Simulation summary

| compound | case | method | remark | result |
|---|---|---|---|---|
| amorphous Hf2Si2O5N2 | reaction Si-N + H2 → Si-H + H-N of one molecule with one Si-N bond, at one 1.71 Å bond picked for a low transition state, with the attacked Si bonded to 2 O and 2 N, and the leaving N to 1 Si and 3 Hf at angles of 84°, 123° and 134° to the bond | PBE0-D3(BJ) on r²SCAN+rVV10 geometries | barely checked against measurements; a learned potential made the glass; other bonds change too; probably about 0.2 eV too low, to judge by coupled cluster on molecules; the search is unsure in glasses with a metal; the attacked bond doesn't fully break; a higher saddle may lie on the way | energy of the transition state with respect to the separated reactants (free molecule and glass) 1.24 eV; activation barrier ΔE‡ referenced to the molecule's most stable precursor state at the bond 1.22 eV |
| hydroxylated m-HfO2(-111) (2.3 terminal OH nm⁻², 2.3 bridging OH nm⁻²) | reaction Co(CO)3(NO) → Co(CO)2(NO)* + CO (neutral ligand's displacement), 1.31 nm² surface cell | rev-vdW-DF2//r²SCAN+rVV10 | not checked against measurements; a higher saddle may lie on the way | ETS − E(separated reactants) 0.44 eV; reverse activation barrier measured from the adsorbed final state 0.17 eV |
| non-crystalline silicon oxycarbide containing 9 atom % C but no H (simulation cell Si42C10O64) | reaction Si-C + H2S → Si-SH + H-C of one molecule with one Si-C bond, min. found across such bonds | r²SCAN on r²SCAN+rVV10 geometries | barely checked against measurements; the glass is a bond-switching model; probably about 0.2 eV too low, to judge by coupled cluster on molecules | energy of the transition state with respect to the separated reactants (free molecule and glass) 1.88 eV |
| α-quartz SiO2(0001) with a geminal silanol density of 9.7 × 10^14 OH/cm² | etch step (*O)2Si(OH)2 + SF4(g) → (*O)2SiF(OH) + SF3(OH)(g) (SF4 replacing OH), 1.44 nm² surface cell | ωB97M-V//r²SCAN+rVV10 with a CCSD(T) cluster correction | r2SCAN+rVV10 missed its lab check on barriers | ETS − E_separated reactants 0.83 eV |
| NH2/NH-terminated β-Si3N4(0001) (6.0 NH2 nm⁻², 6.0 NH nm⁻²) | reaction N-SiHCl2* + NH2 → N-SiHCl(NH2)* + Cl (ligand's substitution by a radical; following N-H* + SiHCl3 → N-SiHCl2* + HCl; the grafted Si is bonded to one NH of the surface), 1.50 nm² surface cell | rev-vdW-DF2//r²SCAN+rVV10 | not checked against measurements; a barrierless path may exist; a higher saddle may lie on the way; a lower path may exist | ETS − E(separated reactants) -0.02 eV; reverse activation barrier measured from the adsorbed final state 1.30 eV; Ea,overall incl. desorption (largest energy increase from any state to a later one) 1.43 eV |
| a-SiC:H (42 at.% H, Si40C44H60) | reaction Si-CH3 + HBr → Si-Br + CH4 of one molecule with one Si-CH3 bond, min. found across such bonds | PBE0-D3(BJ) on r²SCAN+rVV10 geometries | barely checked against measurements; the glass is a bond-switching model; probably about 0.2 eV too low, to judge by coupled cluster on molecules; a higher saddle may lie on the way | energy of the transition state with respect to the separated reactants (free molecule and glass) 0.70 eV |
| hydrogen-covered InN(000-1) | reaction SiH2(g) + H* → SiH3* (insertion in a surface bond) at a surface N atom, 0.75 ML H coverage, 1.30 nm² surface cell | r²SCAN+rVV10 | not checked against measurements; a higher saddle may lie on the way; a lower path may exist; a structure isn't fully relaxed | ETS − E(separated reactants) -0.15 eV |
| Cl-terminated Si(100)-(2×1), one Cl per dimer atom | etch step (*Si)2(*SiCl)SiCl + Cl(g) → (*Si)(*SiCl)SiCl2 + *Si• (Cl• breaking the Si-Si back bond; biaxially strained by -2%), 1.14 nm² surface cell | HSE06-D3(BJ)//r²SCAN+rVV10 | this method missed its lab check on barriers; a barrierless path may exist; a lower path may exist; semilocal DFT tends to lower or remove radicals' barriers; the saddle may be that of another motion; without the halogen atom's spin-orbit coupling | ETS − E_separated reactants 0.05 eV |
| SiOCN (amorphous, 11 at% H, model formula Si40O40N18C10H14) | reaction Si-C + H2S → Si-SH + H-C of one molecule with one Si-C bond, for one 1.86 Å bond taken as typical, with C (coordinated to 2 H and 2 Si, at 109°, 110° and 112° to the bond) displaced from the attacked Si (coordinated to 2 O, 1 N and 1 C) | r²SCAN on r²SCAN+rVV10 geometries | barely checked against measurements; the glass is a bond-switching model; probably about 0.2 eV too low, to judge by coupled cluster on molecules | energy of the transition state with respect to the separated reactants (free molecule and glass) 2.91 eV; activation barrier ΔE‡ referenced to the molecule's most stable precursor state at the bond 3.22 eV |
| a-Y2O3 | reaction Y-O + NH3 → Y-NH2 + H-O of one molecule with one Y-O bond, one representative bond of length 2.16 Å between the attacked Y (bound to 6 O) and the departing O (bound to 4 Y, at 87°, 100° and 105° to the bond) | r²SCAN+rVV10 | barely checked against measurements; a learned potential made the glass; other bonds change too; probably about 0.2 eV too low, to judge by coupled cluster on molecules; the search is unsure in glasses with a metal; the attacked bond doesn't fully break; includes a lasting rearrangement of the glass | energy of the transition state with respect to the separated reactants (free molecule and glass) 1.55 eV |
| a-La2Si2O7 | reaction La-O + H2 → La-H + H-O of one molecule with one La-O bond, one typical site with d(La–O) = 2.43 Å, CN(attacked La) = 8 O, CN(leaving O) = 1 Si + 2 La, angles at O = 108° and 157° to this bond | rev-vdW-DF2 on r²SCAN+rVV10 geometries | barely checked against measurements; a learned potential made the glass; other bonds change too; probably about 0.2 eV too low, to judge by coupled cluster on molecules; the search is unsure in glasses with a metal; the attacked bond doesn't fully break | energy of the transition state with respect to the separated reactants (free molecule and glass) 1.83 eV |
| a-La2Hf2O7 | reaction La-O + NH3 → La-NH2 + H-O of one molecule with one La-O bond, one 2.43 Å bond, chosen for its low-lying saddle point, between the attacked La (bonded to 5 O) and the leaving O (bonded to 1 Hf and 2 La, at 118° and 129° to the bond) | rev-vdW-DF2 on r²SCAN+rVV10 geometries | barely checked against measurements; a learned potential made the glass; other bonds change too; probably about 0.2 eV too low, to judge by coupled cluster on molecules; the search is unsure in glasses with a metal; the attacked bond doesn't fully break | energy of the transition state with respect to the separated reactants (free molecule and glass) 0.40 eV; activation barrier ΔE‡ referenced to the molecule's most stable precursor state at the bond 0.28 eV |
| a-Zn2SiO4 | reaction Zn-O + H2 → Zn-H + H-O of one molecule with one Zn-O bond, one typical site with d(Zn–O) = 1.94 Å, CN(attacked Zn) = 4 O, CN(leaving O) = 1 Si + 2 Zn, angles at O = 101° and 134° to this bond | PBE0-D3(BJ) on r²SCAN+rVV10 geometries | barely checked against measurements; a learned potential made the glass; other bonds change too; probably about 0.2 eV too low, to judge by coupled cluster on molecules; the search is unsure in glasses with a metal; reducing the cations instead may be far more favourable | energy of the transition state with respect to the separated reactants (free molecule and glass) 1.68 eV; activation barrier ΔE‡ referenced to the molecule's most stable precursor state at the bond 1.29 eV |
| a-Nb2O5 | reaction Nb-O + CH3OH → Nb-OCH3 + H-O of one molecule with one Nb-O bond, single site chosen for a low-energy product: bond length 1.8 Å, Nb under attack with 5 O neighbors, departing O with 2 Nb neighbors and a bond angle of 142° | r²SCAN+rVV10 | barely checked against measurements; a learned potential made the glass; other bonds change too; probably about 0.2 eV too low, to judge by coupled cluster on molecules; the search is unsure in glasses with a metal; the attacked bond doesn't fully break | energy of the transition state with respect to the separated reactants (free molecule and glass) 0.37 eV; activation barrier ΔE‡ referenced to the molecule's most stable precursor state at the bond 0.91 eV |
| amorphous InGaZnO4 | reaction In-O + NH3 → In-NH2 + H-O of one molecule with one In-O bond, mean over 3 typical bonds | PBE0-D3(BJ) on r²SCAN+rVV10 geometries | barely checked against measurements; a learned potential made the glass; probably about 0.2 eV too low, to judge by coupled cluster on molecules; the search is unsure in glasses with a metal; at some sites the attacked bond doesn't fully break | energy of the transition state with respect to the separated reactants (free molecule and glass) 2.06 eV |
| (100) face of MgO with no preadsorbed species | etch step *MgF + HF(g) → *MgF-F + H (on 1 O) (HF splitting its H-F bond; once the site has reacted with 1 HF), 1.41 nm² surface cell | RPBE//r²SCAN+rVV10 | not checked against measurements; a lower path may exist; the saddle may be that of another motion | energy of the transition state with respect to the infinitely separated reactants -0.24 eV |
| amorphous GeS2 | reaction Ge-S + HCl → Ge-Cl + H-S of one molecule with one Ge-S bond, at one 2.27 Å bond picked as typical, with the attacked Ge bonded to 4 S, and the leaving S to 2 Ge at an angle of 82° to the bond | r²SCAN+rVV10 | barely checked against measurements; a learned potential made the glass; probably about 0.2 eV too low, to judge by coupled cluster on molecules; a higher saddle may lie on the way | energy of the transition state with respect to the separated reactants (free molecule and glass) 0.87 eV; activation barrier ΔE‡ referenced to the molecule's most stable precursor state at the bond 1.23 eV |
| a-C:H network whose H atomic fraction is 36% (represented by C96H54) | reaction C-C + HBr → C-Br + H-C of one molecule with one C-C bond, d(C–C) = 1.57 Å for a single typical bond, attacked C: 1 H, 3 C, leaving C: 4 C at 98/104/121° to the bond | r²SCAN+rVV10 | barely checked against measurements; the glass is a bond-switching model; probably about 0.2 eV too low, to judge by coupled cluster on molecules; the highest of 2 saddles; the product is barely a minimum | energy of the transition state with respect to the separated reactants (free molecule and glass) 4.11 eV; activation barrier ΔE‡ referenced to the molecule's most stable precursor state at the bond 2.73 eV |
| organosilicate glass (SiCOH) with CH2 as a quarter of its bridges (modelled as Si32C16O48H32) | reaction Si-C + HBr → Si-Br + H-C of one molecule with one Si-C bond, at one 1.85 Å bond picked as typical, with the attacked Si bonded to 2 O and 2 C, and the leaving C to 2 H and 2 Si at angles of 109°, 109° and 110° to the bond | PBE0-D3(BJ) on r²SCAN+rVV10 geometries | barely checked against measurements; the glass is a bond-switching model; probably about 0.2 eV too low, to judge by coupled cluster on molecules | energy of the transition state with respect to the separated reactants (free molecule and glass) 1.46 eV; activation barrier ΔE‡ referenced to the molecule's most stable precursor state at the bond 1.26 eV |
| a-LaAlO3 | reaction Al-O + CH3OH → Al-OCH3 + H-O of one molecule with one Al-O bond, local environment of one typical 1.75 Å bond: 4 O around the attacked Al, 2 Al and 2 La around the departing O, with angles of 85°, 121° and 126° to the bond at the latter | PBE0-D3(BJ) on r²SCAN+rVV10 geometries | barely checked against measurements; a learned potential made the glass; other bonds change too; probably about 0.2 eV too low, to judge by coupled cluster on molecules; the search is unsure in glasses with a metal; the attacked bond doesn't fully break; a higher saddle may lie on the way | energy of the transition state with respect to the separated reactants (free molecule and glass) 2.85 eV |
| amorphous MgSiO3 | reaction Si-O + H2 → Si-H + H-O of one molecule with one Si-O bond, at one 1.63 Å bond picked as typical, with the attacked Si bonded to 4 O, and the leaving O to 1 Si and 2 Mg at angles of 117° and 125° to the bond | r²SCAN on r²SCAN+rVV10 geometries | barely checked against measurements; a learned potential made the glass; other bonds change too; probably about 0.2 eV too low, to judge by coupled cluster on molecules; the search is unsure in glasses with a metal; the highest of 3 saddles; a higher saddle may lie on the way | energy of the transition state with respect to the separated reactants (free molecule and glass) 2.60 eV |
| a-Al3O3N | reaction Al-O + NH3 → Al-NH2 + H-O of one molecule with one Al-O bond, one typical site, r(Al–O) = 1.86 Å, CN of attacked Al = 5 O + 1 N, CN of leaving O = 3 Al, θ(Al–O–Al) = 129°, 140° from the reacting bond | r²SCAN on r²SCAN+rVV10 geometries | barely checked against measurements; a learned potential made the glass; other bonds change too; probably about 0.2 eV too low, to judge by coupled cluster on molecules; the search is unsure in glasses with a metal; includes a lasting rearrangement of the glass | energy of the transition state with respect to the separated reactants (free molecule and glass) 3.73 eV |
| amorphous SiO_x (x = 1.5) in a supercell of composition Si44O66 | reaction Si-O + H2 → Si-H + H-O of one molecule with one Si-O bond, at a typical bond of length 1.62 Å, where the Si under attack has 3 O and 1 Si neighbors and the departing O has 2 Si, at 148° to the bond | PBE0-D3(BJ) on r²SCAN+rVV10 geometries | barely checked against measurements; the glass is a bond-switching model; probably about 0.2 eV too low, to judge by coupled cluster on molecules | energy of the transition state with respect to the separated reactants (free molecule and glass) 2.58 eV; activation barrier ΔE‡ referenced to the molecule's most stable precursor state at the bond 2.63 eV |
| a-GeSe2 | reaction Ge-Se + HBr → Ge-Br + H-Se of one molecule with one Ge-Se bond, averaged over 3 representative bonds | PBE0-D3(BJ) on r²SCAN+rVV10 geometries | barely checked against measurements; a learned potential made the glass; probably about 0.2 eV too low, to judge by coupled cluster on molecules; at some sites the attacked bond doesn't fully break; at some sites a higher saddle may lie on the way | energy of the transition state with respect to the separated reactants (free molecule and glass) 0.94 eV; activation barrier ΔE‡ referenced to the molecule's most stable precursor state at the bond 0.98 eV |
| a-CaMgSi2O6 | reaction Mg-O + NH3 → Mg-NH2 + H-O of one molecule with one Mg-O bond, a single representative Mg–O bond, 1.99 Å, whose attacked Mg has 5 O nearest neighbours and whose leaving O has 1 Si, 1 Mg and 1 Ca at angles of 101° and 114° to it | rev-vdW-DF2 on r²SCAN+rVV10 geometries | barely checked against measurements; a learned potential made the glass; other bonds change too; probably about 0.2 eV too low, to judge by coupled cluster on molecules; the search is unsure in glasses with a metal; the product is barely a minimum | energy of the transition state with respect to the separated reactants (free molecule and glass) 2.01 eV |
| organosilicate glass (SiCOH) with one methyl group to three Si (modelled as Si30C10O55H30) | reaction Si-CH3 + CH3OH → Si-OCH3 + CH4 of one molecule with one Si-CH3 bond, at one 1.84 Å bond picked for a low transition state, with the attacked Si bonded to 3 O and 1 C, and the leaving C to 3 H and 1 Si at angles of 110°, 111° and 112° to the bond | rev-vdW-DF2 on r²SCAN+rVV10 geometries | barely checked against measurements; the glass is a bond-switching model; probably about 0.2 eV too low, to judge by coupled cluster on molecules | energy of the transition state with respect to the separated reactants (free molecule and glass) 1.28 eV; activation barrier ΔE‡ referenced to the molecule's most stable precursor state at the bond 1.77 eV |
| borophosphosilicate glass with three B and two P to 14 Si (modelled as Si28B6P4O75) | reaction B-O + HBr → B-Br + H-O of one molecule with one B-O bond, at one 1.37 Å bond picked for a low transition state, with the attacked B bonded to 3 O, and the leaving O to 1 B and 1 Si at an angle of 118° to the bond | r²SCAN on r²SCAN+rVV10 geometries | barely checked against measurements; the glass is a bond-switching model; probably about 0.2 eV too low, to judge by coupled cluster on molecules; the attacked bond doesn't fully break | energy of the transition state with respect to the separated reactants (free molecule and glass) 0.96 eV; activation barrier ΔE‡ referenced to the molecule's most stable precursor state at the bond 1.07 eV |
| a-ZnSnO3 | reaction Zn-O + H2O → Zn-OH + H-O of one molecule with one Zn-O bond, local environment of one typical 2.06 Å bond: 4 O around the attacked Zn, 3 Zn and 1 Sn around the departing O, with angles of 86°, 109° and 118° to the bond at the latter | r²SCAN+rVV10 | barely checked against measurements; a learned potential made the glass; other bonds change too; probably about 0.2 eV too low, to judge by coupled cluster on molecules; the search is unsure in glasses with a metal | energy of the transition state with respect to the separated reactants (free molecule and glass) 0.91 eV |
| a-Na2Si2O5 | reaction Na-O + NH3 → Na-NH2 + H-O of one molecule with one Na-O bond, single typical site, bond length 2.24 Å, first shell of target Na: 5 O, of leaving O: 1 Si and 3 Na, angles to the bond at O: 86°, 116°, 120° | r²SCAN on r²SCAN+rVV10 geometries | barely checked against measurements; a learned potential made the glass; other bonds change too; probably about 0.2 eV too low, to judge by coupled cluster on molecules; the search is unsure in glasses with a metal; the attacked bond doesn't fully break; includes a lasting rearrangement of the glass; a higher saddle may lie on the way | energy of the transition state with respect to the separated reactants (free molecule and glass) 1.91 eV |
| amorphous Ga2O3 | reaction Ga-O + H2 → Ga-H + H-O of one molecule with one Ga-O bond, at one 1.87 Å bond picked as typical, with the attacked Ga bonded to 4 O, and the leaving O to 3 Ga at angles of 111° and 121° to the bond | r²SCAN+rVV10 | barely checked against measurements; a learned potential made the glass; other bonds change too; probably about 0.2 eV too low, to judge by coupled cluster on molecules; the search is unsure in glasses with a metal; reducing the cations instead may be far more favourable | energy of the transition state with respect to the separated reactants (free molecule and glass) 2.23 eV; activation barrier ΔE‡ referenced to the molecule's most stable precursor state at the bond 1.23 eV |
| a-Ta2O5 | reaction Ta-O + H2S → Ta-SH + H-O of one molecule with one Ta-O bond, min. found across such bonds | rev-vdW-DF2 on r²SCAN+rVV10 geometries | barely checked against measurements; a learned potential made the glass; probably about 0.2 eV too low, to judge by coupled cluster on molecules; the search is unsure in glasses with a metal; not counting bonds whose product is barely a minimum; the attacked bond doesn't fully break; a higher saddle may lie on the way | energy of the transition state with respect to the separated reactants (free molecule and glass) 0.87 eV |
| amorphous SiO2 with one OH group to six Si (modelled as Si36O75H6) | reaction Si-O + CH3OH → Si-OCH3 + H-O of one molecule with one Si-O bond, at one 1.61 Å bond picked for a low product, with the attacked Si bonded to 4 O, and the leaving O to 2 Si at an angle of 141° to the bond | PBE0-D3(BJ) on r²SCAN+rVV10 geometries | barely checked against measurements; the glass is a bond-switching model; probably about 0.2 eV too low, to judge by coupled cluster on molecules | energy of the transition state with respect to the separated reactants (free molecule and glass) 0.63 eV; activation barrier ΔE‡ referenced to the molecule's most stable precursor state at the bond 0.86 eV |